First-principles data

Task: estimate the PBEsol result for ZnS [P3m1] (+0.8% biaxial strain in the (0001) plane).
Answer: lowest zone-centre optic mode frequency (negative when imaginary) 33.26 1/cm, relative permittivity ε$_r$ (electronic contribution, averaged over directions) 6.062, directionally averaged long-wavelength refractive index 2.462 and Δn (n$_e$ − n$_o$) -0.001
In the lab, unstrained ZnS (cubic, F-43m) shows a refractive index of 2.36 (polycrystal, at 600 nm, CVD, hot isostatically pressed, multispectral grade). In the lab, unstrained ZnS (sphalerite, F-43m) shows an electronic permittivity of 5.2. In the lab, unstrained ZnS (wurtzite, P63mc) shows a size of the birefringence of 0.02.

Q: What does r2SCAN give for KBiSe$_2$ [R3m] (at 4.5 GPa)?
A: The lowest zone-centre optic mode frequency (negative when imaginary) is 75.25 1/cm, the relative permittivity ε$_r$ (electronic contribution, averaged over directions) is 8.262 and the directionally averaged long-wavelength refractive index is 2.874.